a-TiO<sub>2</sub>, reaction Ti-O + NH3 → Ti-NH2 + H-O of one molecule with one Ti-O bond, final state of the reaction at one typical site: 2.02 Å bond, attacked Ti with 6 O neighbors, leaving O with 3 Ti neighbors, angles to the bond 109° and 129° by r2SCAN+rVV10 (remark: a learned potential made the glass; other bonds change too; the attacked bond doesn't fully break) -> q<sub>Bader</sub>(attacked Ti) 2.29 e, atoms-in-molecules (AIM) net charge of the leaving oxygen -1.28 e, Bader charge q of the N from the incoming molecule -1.35 e, atoms-in-molecules (AIM) net charge of the transferred hydrogen 0.63 e